{"compound": "amorphous InGaZnO4 (cooled at 3 K/ps)", "system": "O atom (neighbours Zn at 1.99 Å (which has 4 O), In at 2.17 Å (6 O), In at 2.25 Å (6 O), In at 2.27 Å (6 O); 2.47 Å from the defect) at interstitial H (charge 0; as H on metal; nearest metals Zn at 1.8 Å, Zn at 1.9 Å, In at 2.5 Å, Ga at 2.8 Å and Zn at 3.4 Å)", "method": "DFT-r2SCAN", "remark": "a learned potential made the glass; the structure isn't a minimum in HSE06; this form is never the stable one in HSE06", "isotropic ¹⁷O hyperfine coupling [MHz]": -24.7, "principal ¹⁷O hyperfine value (smallest in size) [MHz]": -11.1, "principal ¹⁷O hyperfine value (middle in size) [MHz]": -11.4, "principal ¹⁷O hyperfine value (largest in size) [MHz]": -51.5}